Computed values

According to ωB97M-V/SMD//B3LYP-D4, the aqueous reaction HF + GeF(OH)(SiH3)2 → GeF2(OH)(SiH3) + SiH4 (undissociated molecules at 1 mol/L in pure water, no explicit solvent) (remark: checked against only a few measurements; the continuum hydrates HF too weakly) has a Gibbs free energy of reaction at 25 °C of -68.2 kJ/mol and a reaction electronic energy of -57.0 kJ/mol.
According to ωB97M-V/SMD//B3LYP-D4, the reaction NH2OH + SiH(OH)(GeH3)2 → SiH(OH)(GeH3)(ONH2) + GeH4 in aqueous solution (solutes in molecular (undissociated) form, 1 M in pure water, implicit solvation only) (remark: checked against only a few measurements) has a Gibbs free energy of reaction at 25 °C of -86.0 kJ/mol and a reaction electronic energy of -82.3 kJ/mol.
At the PBE0-D3(BJ)/SMD//B3LYP-D4 level, the aqueous HF + Mo(O)2(OH)(NHMo(O)2(OH)) reaction that gives Mo(O)2(OH)(NH2) + Mo(O)2F(OH) (solutes in molecular (undissociated) form, 1 M in pure water, implicit solvation only) (remark: checked against only a few measurements; the continuum hydrates HF too weakly) shows a Gibbs free energy of reaction at 25 °C of -74.3 kJ/mol.
At the PBE0-D3(BJ)/SMD//B3LYP-D4 level, the reaction Br2 + AlCl2(AsH2)(H2O) → AsH2Br + AlBrCl2(H2O) in aqueous solution (solutes in molecular (undissociated) form, 1 M in pure water, implicit solvation only) (remark: checked against only a few measurements) shows a Gibbs free energy of reaction at 25 °C of -242.1 kJ/mol.
At the ωB97M-V/C-PCM//B3LYP-D4 level, the reaction H3PO4 + Sn(OH)3(OSnF3) → SnF3(OP(O)(OH)2) + Sn(OH)4 in aqueous solution (solutes in molecular (undissociated) form, 1 M in pure water, implicit solvation only) (remark: checked against only a few measurements) shows a Gibbs free energy of reaction at 25 °C of 13.1 kJ/mol.
According to ωB97M-V/SMD//B3LYP-D4, the reaction H2O + ZrF3(NH2) → NH3 + ZrF3(OH) in aqueous solution (solutes in molecular (undissociated) form, 1 M in pure water, implicit solvation only) (remark: checked against only a few measurements) has a Gibbs free energy of reaction at 25 °C of -72.9 kJ/mol and a reaction electronic energy of -61.7 kJ/mol.
According to r2SCAN-D4/SMD//B3LYP-D4, the aqueous reaction HOCl + H16Si10 (SMILES [SiH2]1[SiH]2[SiH2][SiH]3[SiH2][SiH]1[SiH2][SiH]([SiH2]2)[SiH2]3) → HCl + H16OSi10 (SMILES O[Si]12[SiH2][SiH]3[SiH2][SiH]([SiH2][SiH]([SiH2]3)[SiH2]1)[SiH2]2) (solutes in molecular (undissociated) form, 1 M in pure water, implicit solvation only) (remark: checked against only a few measurements) has a Gibbs free energy of reaction at 25 °C of -310.0 kJ/mol.
According to r2SCAN-D4/SMD//B3LYP-D4, the reaction H2O2 + Ge(GeH3)(OGeH3)3 → H2O + Ge(OGeH3)4 in aqueous solution (solutes in molecular (undissociated) form, 1 M in pure water, implicit solvation only) (remark: checked against only a few measurements) has a Gibbs free energy of reaction at 25 °C of -362.6 kJ/mol.
At the PBE0-D3(BJ)/SMD//B3LYP-D4 level, the aqueous reaction SiF3(N(CH3)(SiH3)) + H2O → SiH3(NHCH3) + SiF3(OH) (undissociated molecules at 1 mol/L in pure water, no explicit solvent) (remark: checked against only a few measurements) shows a Gibbs free energy of reaction at 25 °C of -34.2 kJ/mol.
At the LC-ωPBE-D3(BJ)/SMD//B3LYP-D4 level, the reaction CH3C(O)OOH + SiF(OH)2(GeH3) → CH3COOH + SiF(OH)2(OGeH3) in aqueous solution (solutes in molecular (undissociated) form, 1 M in pure water, implicit solvation only) (remark: checked against only a few measurements) shows a Gibbs free energy of reaction at 25 °C of -469.0 kJ/mol.
According to PBE0-D3(BJ)/SMD//B3LYP-D4, the aqueous H2O2 + Si(OH)3(OGa(OH)2(H2O)) reaction that gives Ga(OH)2(OOH)(H2O) + Si(OH)4 (solutes in molecular (undissociated) form, 1 M in pure water, implicit solvation only) (remark: checked against only a few measurements) has a Gibbs free energy of reaction at 25 °C of 24.6 kJ/mol.
According to r2SCAN-D4/SMD//B3LYP-D4, the reaction HF + Si(OH)3(SiH2F) → SiH3F + SiF(OH)3 in aqueous solution (solutes in molecular (undissociated) form, 1 M in pure water, implicit solvation only) (remark: checked against only a few measurements; the continuum hydrates HF too weakly) has a Gibbs free energy of reaction at 25 °C of -168.4 kJ/mol.